Computed values

| compound | system | method | remark | result |
|---|---|---|---|---|
| TiO2 in the rutile structure | (101)-oriented film, in-plane lattice constants fixed to those of RuO2, space group P21/c | r2SCAN+rVV10 | not checked against measurements | elastic strain energy relative to the stress-free state 14.9 meV per formula unit; average in-plane normal stress (positive in tension) -5.1 GPa; imposed in-plane lattice strain via the basal cell edge (+ = tensile) -2.57 %; in-plane epitaxial strain applied through c (positive for tension) 5.26 % |
| TiO2:Zr (rutile, 1 Zr_Ti in 8 f.u.) | (101)-oriented film, in-plane lattice parameters fixed to those of SnO2, space group P1 | DFT-PBEsol | not checked against measurements; for one orientation of the dopants | elastic strain energy relative to the stress-free state 73.8 meV per formula unit; average in-plane normal stress (positive in tension) 8.3 GPa; imposed in-plane lattice strain via the basal cell edge (+ = tensile) 2.90 %; in-plane epitaxial strain applied through c (positive for tension) 7.74 % |
| Al-doped rutile TiO2 with 1 Al replacing Ti and 1 interstitial H per 8 formula units | lowest-energy configuration found, (101) film coherently strained to RuO2, space group P1 | r2SCAN+rVV10 | not checked against measurements; for one orientation of the dopants | elastic strain energy relative to the stress-free state 11.8 meV per formula unit; average in-plane normal stress (positive in tension) -4.1 GPa; imposed in-plane lattice strain via the basal cell edge (+ = tensile) -2.46 %; in-plane epitaxial strain applied through c (positive for tension) 5.56 % |
| Al-substituted rutile TiO2 (8-f.u. supercell, 2 Al_Ti, 1 oxygen vacancy) | lowest-energy configuration found, (101) film coherently strained to IrO2, space group P1 | DFT-PBEsol | not checked against measurements | elastic strain energy relative to the stress-free state 3.7 meV per formula unit; average in-plane normal stress (positive in tension) -0.6 GPa; imposed in-plane lattice strain via the basal cell edge (+ = tensile) -1.66 %; in-plane epitaxial strain applied through c (positive for tension) 7.02 % |
| perovskite phase of SrTiO3 | (001) film at +3% biaxial strain, space group Ima2 | DFT-PBEsol | not checked against measurements | elastic strain energy relative to the stress-free state 64.0 meV per formula unit; average in-plane normal stress (positive in tension) 5.4 GPa |
| 8-formula-unit SrTiO3 perovskite supercell with 4 Ba substituted for Sr | one quasi-random cell, (111) film at +2% biaxial strain, space group Cc | DFT-PBEsol | not checked against measurements; for one orientation of the dopants | elastic strain energy relative to the stress-free state 43.9 meV per formula unit; average in-plane normal stress (positive in tension) 5.5 GPa |
| SrTiO3 (perovskite, 4 f.u. cell, 1 La in place of Sr, 1 Al in place of Ti) | lowest-energy configuration found, (001) film coherently strained to SrRuO3, space group P1 | DFT (LDA) | not checked against measurements; for one orientation of the dopants | elastic strain energy relative to the stress-free state 20.6 meV per formula unit; average in-plane normal stress (positive in tension) 3.9 GPa; applied in-plane strain ε∥ (biaxial, tensile > 0) 1.01 % |
| perovskite SrTiO3 with 1 Zr for Ti in 4 formula units | (001) film clamped to the lattice of SrMoO3, space group P1 | DFT (LDA) | not checked against measurements; for one orientation of the dopants | elastic strain energy relative to the stress-free state 6.2 meV per formula unit; average in-plane normal stress (positive in tension) 1.8 GPa; applied in-plane strain ε∥ (biaxial, tensile > 0) 0.28 % |
| Ruddlesden–Popper (RP) compound Ca3Ti2O7 | (001) film at -2% biaxial strain, space group Cmc21 | r2SCAN+rVV10 | not checked against measurements | elastic strain energy relative to the stress-free state 80.1 meV per formula unit; average in-plane normal stress (positive in tension) -4.4 GPa |
| anatase TiO2:Hf (1 Hf_Ti per 8 f.u.) | (001)-oriented film under 0% biaxial strain, space group P-42m | DFT-PBEsol | not checked against measurements | elastic strain energy relative to the stress-free state 0.0 meV per formula unit; average in-plane normal stress (positive in tension) 0.0 GPa |
| TiO2 in the rutile structure | (111)-oriented film under -0.5% biaxial strain, space group C2/m | DFT (LDA) | not checked against measurements | elastic strain energy relative to the stress-free state 1.9 meV per formula unit; average in-plane normal stress (positive in tension) -2.3 GPa |
| perovskite CaTiO3 | (111) film at -2% biaxial strain, space group P21/c | DFT (LDA) | not checked against measurements | elastic strain energy relative to the stress-free state 40.4 meV per formula unit; average in-plane normal stress (positive in tension) -7.0 GPa |
| perovskite CaZrO3 | (001) film at +1% biaxial strain, space group P21/m | r2SCAN+rVV10 | not checked against measurements | elastic strain energy relative to the stress-free state 13.3 meV per formula unit; average in-plane normal stress (positive in tension) 3.3 GPa |
| 8-formula-unit SrTiO3 perovskite supercell with 4 Ca substituted for Sr | one quasi-random cell, (001) film at +2% biaxial strain, space group Pm | DFT (LDA) | not checked against measurements; the perovskite cell's tilts and polarity may come from its cation order; for one orientation of the dopants | elastic strain energy relative to the stress-free state 29.9 meV per formula unit |
| perovskite phase of SrTiO3 | (111)-oriented film, in-plane lattice constants fixed to those of LaNiO3, space group C2/m | r2SCAN+rVV10 | not checked against measurements | elastic strain energy relative to the stress-free state 77.5 meV per formula unit; average in-plane normal stress (positive in tension) -9.5 GPa; applied in-plane strain ε∥ (biaxial, tensile > 0) -2.35 % |
| Al-substituted rutile TiO2 (16-f.u. supercell, 2 Al_Ti, 1 oxygen vacancy) | lowest-energy configuration found, (101) film coherently strained to RuO2, space group P1 | r2SCAN+rVV10 | not checked against measurements; the rutile cell can't hold a distortion that may lower it; for one orientation of the dopants | elastic strain energy relative to the stress-free state 8.8 meV per formula unit; average in-plane normal stress (positive in tension) -3.4 GPa; imposed in-plane lattice strain via the basal cell edge (+ = tensile) -2.24 %; in-plane epitaxial strain applied through c (positive for tension) 5.62 % |
| 4-formula-unit SrTiO3 perovskite supercell with 3 Ba substituted for Sr | lowest arrangement found, (001) film at +1% biaxial strain, space group Pmm2 | DFT (LDA) | not checked against measurements; for one orientation of the dopants | elastic strain energy relative to the stress-free state 6.4 meV per formula unit; average in-plane normal stress (positive in tension) 1.9 GPa |
| Ruddlesden-Popper Sr4Ti3O10 | (001) film at +1% biaxial strain, space group Cmce | DFT (LDA) | not checked against measurements; one mode may be slightly unstable | elastic strain energy relative to the stress-free state 39.0 meV per formula unit; average in-plane normal stress (positive in tension) 3.0 GPa |
| rutile TiO2 with 1 Sn for Ti in 8 formula units | (101) film clamped to the lattice of RuO2, space group P-1 | DFT (LDA) | not checked against measurements; for one orientation of the dopants | elastic strain energy relative to the stress-free state 30.6 meV per formula unit; average in-plane normal stress (positive in tension) -7.8 GPa; imposed in-plane lattice strain via the basal cell edge (+ = tensile) -3.22 %; in-plane epitaxial strain applied through c (positive for tension) 4.21 % |
| perovskite phase of BaTiO3 | epitaxial (110) film at +2% misfit strain, monoclinic Cm | DFT (LDA) | not checked against measurements | elastic strain energy relative to the stress-free state 43.8 meV per formula unit; average in-plane normal stress (positive in tension) 5.4 GPa |
| TiO2 in the rutile structure | (101)-oriented film, in-plane lattice parameters fixed to those of WO2, space group P1 | r2SCAN+rVV10 | not checked against measurements | elastic strain energy relative to the stress-free state 135.2 meV per formula unit; average in-plane normal stress (positive in tension) 11.6 GPa; imposed in-plane lattice strain via the basal cell edge (+ = tensile) 6.62 %; in-plane epitaxial strain applied through c (positive for tension) -6.06 % |
| Ruddlesden–Popper (RP) compound Ba3Ti2O7 | (001) film at 0% biaxial strain, space group Fmm2 | r2SCAN+rVV10 | not checked against measurements | elastic strain energy relative to the stress-free state 0.3 meV per formula unit; average in-plane normal stress (positive in tension) 0.0 GPa |
| perovskite CaHfO3 | (001) film at +3% biaxial strain, space group P21/m | DFT (LDA) | not checked against measurements | elastic strain energy relative to the stress-free state 122.5 meV per formula unit; average in-plane normal stress (positive in tension) 10.2 GPa |
| Mg-substituted rutile TiO2 (8-f.u. supercell, 1 Mg_Ti, 1 oxygen vacancy) | coherent (110) epitaxy on IrO2, most stable of the configurations tested, Cm | r2SCAN+rVV10 | not checked against measurements; for one orientation of the dopants | elastic strain energy relative to the stress-free state 95.2 meV per formula unit; average in-plane normal stress (positive in tension) 3.6 GPa; imposed in-plane lattice strain via the basal cell edge (+ = tensile) -2.72 %; in-plane epitaxial strain applied through c (positive for tension) 5.99 % |
| SrTiO3 (perovskite, 4 f.u. cell, 1 La in place of Sr, 1 Al in place of Ti) | film orientation: (001), biaxial strain: 0%, space group: P1, configuration: lowest in energy found | DFT-PBEsol | not checked against measurements; for one orientation of the dopants | elastic strain energy relative to the stress-free state 1.1 meV per formula unit; average in-plane normal stress (positive in tension) 0.9 GPa |
| rock-salt MgO with 4 Be for Mg in 16 formula units | one quasi-random cell, (111) film at +2% biaxial strain, space group P1 | r2SCAN+rVV10 | not checked against measurements; for one orientation of the dopants | elastic strain energy relative to the stress-free state 14.7 meV per formula unit; average in-plane normal stress (positive in tension) 6.3 GPa |
| perovskite phase of CaTiO3 | (110) film clamped to the lattice of SrRuO3, space group Pna21 | DFT (LDA) | not checked against measurements | elastic strain energy relative to the stress-free state 52.8 meV per formula unit; average in-plane normal stress (positive in tension) 6.3 GPa; applied in-plane strain ε∥ (biaxial, tensile > 0) 2.58 % |
| Al/F co-substituted rutile TiO2 (1 Ti-site Al and 1 O-site F per 8 f.u.) | film orientation: (110), biaxial strain: +2%, space group: P1, configuration: lowest in energy found | DFT (LDA) | not checked against measurements | elastic strain energy relative to the stress-free state 40.8 meV per formula unit; average in-plane normal stress (positive in tension) 9.5 GPa |
| MgO (rock salt) | (111)-oriented film under -2% biaxial strain, space group R-3m | DFT (LDA) | not checked against measurements | elastic strain energy relative to the stress-free state 20.0 meV per formula unit; average in-plane normal stress (positive in tension) -9.2 GPa |
| Mg-substituted rutile TiO2 (8-f.u. supercell, 1 Mg_Ti, 1 oxygen vacancy) | most energetically favorable configuration examined, (110) film with -2% biaxial misfit strain, symmetry Cm | DFT (LDA) | not checked against measurements; for one orientation of the dopants | elastic strain energy relative to the stress-free state 40.1 meV per formula unit; average in-plane normal stress (positive in tension) -10.8 GPa |
| 4-formula-unit SrTiO3 perovskite supercell with 1 Ba substituted for Sr | (110)-oriented film under +2% biaxial strain, space group Pm | r2SCAN+rVV10 | not checked against measurements; for one orientation of the dopants | elastic strain energy relative to the stress-free state 44.2 meV per formula unit; average in-plane normal stress (positive in tension) 5.6 GPa |
| SrTiO3 (perovskite, 4 f.u. cell, 1 La in place of Sr, 1 Al in place of Ti) | lowest-energy configuration found, (001) film coherently strained to SrVO3, space group P2 | DFT (LDA) | not checked against measurements; for one orientation of the dopants | elastic strain energy relative to the stress-free state 9.4 meV per formula unit; average in-plane normal stress (positive in tension) -3.2 GPa; applied in-plane strain ε∥ (biaxial, tensile > 0) -1.29 % |